a free-standing (001) film of 6 cation layers cut from monoclinic (P21/c) HfO2, 2×1 cell, bare, doped with 1 N for O and 1 F for O per 53 Å² cell, dopants in the second cation layer | r2SCAN+rVV10 (remark: not checked against measurements) | mean number of cations bound to N: 4 | mean bond length of N: 2.120 Å | mean Bader charge of N: -1.68 e | mean number of cations bound to F: 3 | mean bond length of F: 2.240 Å | mean Bader charge of F: -0.80 e